r2SCAN meta-GGA run on NiMnO2(OH) [Cmc21] finished: ΔEf = -1.5 eV atom⁻¹
r2SCAN meta-GGA run on BaCu3Ge2 [C2/m] finished: ΔEf = -0.3 eV atom⁻¹
Eliashberg theory (on r²SCAN's linear response, with PBEsol's spin-orbit correction) run on Zr6CoBi2 [P-62m] finished: electronic heat capacity coefficient calculated with r2SCAN, after any correction for spin-orbit interaction = 20.97 mJ/(mol K²), anisotropic Migdal–Eliashberg critical temperature Tc (r²SCAN, SOC-corrected where applicable) = 1.4 K, total EPC strength = 0.53, isotropic Eliashberg Tc = 1.2 K, defect-free London length λL calculated with r2SCAN, including the spin-orbit correction if any = 79 nm, ξ0 (clean limit) = 253.4 nm
Boltzmann equation in r²SCAN run on HgSiN2 [Pna21] finished: relative coherence contribution to the lattice thermal conductivity at 300 K (BTE, r2SCAN) = 6.10 %, anisotropy factor κ_lat(max)/κ_lat(min) at T = 300 K from the BTE with the r2SCAN meta-GGA = 1.20, lattice thermal conductivity along the least conductive direction at 300 K (BTE, r2SCAN) = 4.65 W/(m·K), r2SCAN Boltzmann-equation mean phonon linewidth relative to frequency at 300 K = 1.29 %, r2SCAN BTE lattice thermal conductivity at 300 K, averaged over x, y and z = 5.16 W/(m·K)